Formula, Space group, Functional, Result
HfV5, P-3m1, DFT-r2SCAN, ρ_calc 8.155 g/cm³; mean nearest-neighbor separation 2.589 Å; cell length a 4.277 Å; c 5.568 Å; Hf-site bond length averaged over the 8 nearest neighbours 2.742 Å
SrZnCuGe2, I-4m2, DFT-r2SCAN, D(E) averaged from about 0.2 eV below to about 0.2 eV above EF 0.217 states/eV per atom; polarization-averaged intraband plasma energy 4.735 eV; in-plane Drude plasma frequency 5.013 eV; c-axis Drude plasma frequency 4.123 eV; direction-averaged ρλ 19.41 10⁻¹⁶ Ω m²; in-plane ρλ product 17.86 10⁻¹⁶ Ω m²